Calculated properties

Within HSE06, the iron-hydrogen pair (Fe_Ga–H_i) in α-GaN (charge +1, spin 5/2, about C3v symmetry, nucleus: Ga with 4 N at 1.90 to 2.01 Å and 1 Fe at 2.65 Å, 2.65 Å from the atom with the most spin, mean of 3 alike) (remark: the isotropic part lacks core polarization) is found to have an isotropic ⁶⁹Ga hyperfine coupling a of 1.17 MHz and an axial ⁶⁹Ga hyperfine coupling b (A∥ = a + 2b) of 0.78 MHz. Within PBEsol on HSE06 geometries, the fluorine-nitrogen pair (F_O–N_O) in monoclinic Ga2O3 (charge +1, spin 1/2, on the O site with 3 Ga at a mean 1.91 Å and the O site with 3 Ga at a mean 1.87 Å, about C1 symmetry, nucleus: Ga with 1 N at 1.93 Å and 4 O at 1.94 to 2.08 Å, 1.93 Å from the atom with the most spin) (remark: the isotropic part lacks core polarization) is found to have an isotropic ⁶⁹Ga hyperfine coupling a of -124 MHz and an axial ⁶⁹Ga hyperfine coupling b (A∥ = a + 2b) of 1.91 MHz. Within r2SCAN on HSE06 geometries, the silicon-oxygen pair (Si_Ga–O_i) in monoclinic InGaZnO4 (#10) (Ga and Zn ordered in rows, charge 0, spin 1/2, about C1 symmetry, nucleus: Ga with 5 O at 1.83 to 2.16 Å, 3.46 Å from the atom with the most spin) (remark: this charge is never the stable one; the isotropic part lacks core polarization; in a test radical the isotropic part was over 25% off the all-electron value) is found to have an isotropic ⁶⁹Ga hyperfine coupling a of -48.4 MHz and an axial ⁶⁹Ga hyperfine coupling b (A∥ = a + 2b) of 2.82 MHz.